Simulation summary

Crystal & Space group & Case & Method & Remark & net magnetization [Bohr magnetons per atom] \\
\hline
Cu2CrInO4 & C2/m & - & optB86b-vdW+U & not the ground state & 0.00 \\
Fe$_3$Ni$_5$ & P2/m & - & HSE & - & 1.68 \\
CoRh$_3$O$_8$ & R$\bar{3}$m & - & LDA & - & 0.05 \\
AgNiZn$_2$ & P4/mmm & lattice parameters set to RhNiZn$_2$ values & vdW-DF-cx & - & 0.00 \\